DFT results

rubidium sodium thorium sulfide Rb3NaTh3S8 [#166] by r²SCAN+rVV10 => ab-plane effective electron mass 1.3 mₑ, electron effective mass along c 1.2 mₑ
C5H8N2O5 [#2] by r²SCAN+rVV10 => electron effective mass along a direction 7° from [001] 5.8 mₑ, me* at 14° from the (100) plane normal 13 mₑ, effective mass of electrons (26° from the normal to the a–c plane) 43 mₑ
Li3Mo(PO4)2 [#12] by r²SCAN+U => electron effective mass along a 5.4 mₑ, electron effective mass along [010] 6.4 mₑ, electron effective mass along c 20 mₑ
Hg2P2O7·2H2O [#2] by DFT (r2SCAN) => electron effective mass in a direction tilted 20 degrees from the perpendicular to the ab plane 0.48 mₑ, me* at 22° from [1−11] 0.53 mₑ, me* at 16° from [110] 0.58 mₑ
thallium mercury iodide TlHgI [#129] by r²SCAN+rVV10 => ab-plane effective electron mass 0.20 mₑ, electron effective mass along c 0.18 mₑ
Ba3Tb2O5Cl2 [I4/mmm] by DFT (r2SCAN) => ab-plane effective electron mass 0.55 mₑ, electron effective mass along c 1.5 mₑ
barium indium hafnium fluoride BaIn2HfF8 [#10] by DFT (r2SCAN) => electron effective mass along a 0.39 mₑ, electron effective mass along [010] 1.1 mₑ, effective mass of electrons along the ab-plane normal 1.3 mₑ
Rb3IO5 [#63] by DFT (r2SCAN) => electron effective mass along a 0.59 mₑ, electron effective mass along c 0.64 mₑ, electron effective mass along [010] 0.65 mₑ
C24H20N2O6 [#2] by r²SCAN+rVV10 => me* at 20° from the (100) plane normal 8.7 mₑ, me* at 19° from [101] 26 mₑ
RbPbSbO4 [#11] by DFT (r2SCAN) => electron effective mass along [010] 0.73 mₑ, me* at 2° from [10−1] 0.91 mₑ, me* at 9° from [101] 1.5 mₑ
lithium bismuth scandium sulfide Li4BiSc3S8 [#166] by DFT (r2SCAN) => ab-plane effective electron mass 0.74 mₑ, electron effective mass along c 1.2 mₑ
lithium manganese iridium oxide Li2MnIrO6 [#5] by r²SCAN+U => electron effective mass along a 6.7 mₑ, electron effective mass along [010] 13 mₑ
barium zirconium tungsten oxide Ba2ZrWO6 [#139] by r²SCAN+U => ab-plane effective electron mass 0.39 mₑ
rubidium lithium iron bromide RbLiFe2Br8 [#12] by r²SCAN+U+rVV10 => me* at 5° from the (100) plane normal 28 mₑ, electron effective mass along [010] 37 mₑ
NaLi2YCl6 [R3] by DFT (r2SCAN) => ab-plane effective electron mass 3.7 mₑ, electron effective mass along c 18 mₑ
CsK2TeF [#123] by r²SCAN+rVV10 => ab-plane effective electron mass 0.46 mₑ, electron effective mass along c 0.21 mₑ
magnesium vanadium oxide Mg9V10O24 [#2] by r²SCAN+U => electron m* at 3° relative to the a axis 2.1 mₑ, effective mass of electrons (23° from the normal to the a–c plane) 22 mₑ
C11H18N6 [#2] by r²SCAN+rVV10 => electron m* at 20° relative to the a axis 3.4 mₑ, me* at 15° from [1−10] 3.5 mₑ, electron effective mass in a direction tilted 16 degrees from the perpendicular to the ab plane 7.1 mₑ
RbBrCl2 [#166] by r²SCAN+rVV10 => ab-plane effective electron mass 5.2 mₑ, electron effective mass along c 0.52 mₑ
orthorhombic barium metasilicate by DFT (r2SCAN) => electron effective mass along c 0.40 mₑ, electron effective mass along [010] 0.47 mₑ, electron effective mass along a 0.49 mₑ
C10H18N8NiO2 [P-1] by r²SCAN+rVV10 => me* at 23° from the (100) plane normal 3.2 mₑ, electron effective mass at 20° from the b axis 3.6 mₑ, electron effective mass in a direction tilted 18 degrees from the perpendicular to the ab plane 7.7 mₑ
La2(HPO3)3 [Pnma] by DFT (r2SCAN) => electron effective mass along c 47 mₑ
cesium potassium silver oxide CsK2AgO2 [#139] by r²SCAN+rVV10 => ab-plane effective electron mass 0.54 mₑ, electron effective mass along c 22 mₑ
BiSiTe3 [#148] by r²SCAN+rVV10 => ab-plane effective electron mass 0.13 mₑ, electron effective mass along c 0.50 mₑ
lithium copper cadmium fluoride LiCuCdF6 [#163] by DFT (r2SCAN) => ab-plane effective electron mass 24 mₑ
zinc chromium vanadium oxide ZnCrVO4 [#74] by r²SCAN+U => electron effective mass along a 3.7 mₑ, electron effective mass along c 4.0 mₑ, electron effective mass along [010] 6.2 mₑ
(NH4)2MnF6 [#186] by r²SCAN+U+rVV10 => ab-plane effective electron mass 6.8 mₑ
titanium tantalum oxide Ti2TaO6 [#12] by r²SCAN+U => me* at 17° from [10−1] 1.2 mₑ, electron effective mass along [010] 1.6 mₑ, me* at 23° from [101] 1.6 mₑ
TlBeInF4 [P21/m] by DFT (r2SCAN) => electron effective mass along [010] 0.63 mₑ, electron effective mass along a direction 4° from [001] 0.68 mₑ, me* at 4° from the (100) plane normal 5.2 mₑ
Ca6Cr2N6H [#148] by DFT (r2SCAN) => ab-plane effective electron mass 3.5 mₑ, electron effective mass along c 3.5 mₑ
cesium calcium bromide Cs2Ca3Br8 [#12] by r²SCAN+rVV10 => electron effective mass along [010] 0.40 mₑ, me* at 6° from the (100) plane normal 0.45 mₑ, electron effective mass along a direction 6° from [001] 0.48 mₑ
thallium lutetium sulfide TlLuS2 [#166] by DFT (r2SCAN) => ab-plane effective electron mass 0.91 mₑ, electron effective mass along c 0.65 mₑ